DFT results

We ran PBEsol+DMFT on LaNiCoSn2 [P4/nmm] and found that its theoretical energy band gap is 0.00 eV.
We ran MACE-MPA-0 (machine-learned potential) on Cd4Mn6TeS3Se6 [Pm, No. 6] and found that its bulk modulus B0 is 43 GPa.
When RbKPb2P2 [P3m1] is calculated with PET-MAD-S 1.6 (machine-learned potential), the lowest ω_opt(Γ) (< 0 if imaginary) is 35.56 1/cm.
When C6Br4F8N2O6 [P-1, No. 2] is calculated with PBE0-1/3+SOC, the theoretical minimum direct band gap is 6.011 eV.